First-principles data

Crystal	Symmetry	System	Method	DOS within ~0.2 eV of E_F [states/eV per atom]
TaNbSn	I4mm	(100) surface, 8.8 Å film	HISS+SOC	0.501